{"formula": "amorphous InGaZnO4", "case": "O atom (bonded to 2 In and 2 Zn; 2.65 Å from the defect) at interstitial H (charge +1; as a hydroxyl; nearest metals Ga at 2.4 Å, Zn at 2.5 Å, Zn at 2.7 Å, Zn at 2.8 Å and Ga at 2.9 Å)", "xc": "HSE06 on r2SCAN geometries", "remark": "such values missed their lab check; a learned potential made the glass; includes a lasting rearrangement of the glass; the sign means little, as η is near 1", "¹⁷O quadrupolar coupling constant C_Q [MHz]": -2.86}